niobium (-0.8% biaxial strain in the (110) plane) was studied in AM05, where its R(589 nm) equals 55.97 %, its RI at 589 nm equals 3.241, its imaginary part of the refractive index at 589 nm equals 3.385, its RI at 193 nm equals 0.725 and its imaginary part of the refractive index at 193 nm equals 2.765. When unstrained Nb (Im-3m) is measured, the refractive index is 2.89 (at 506 nm).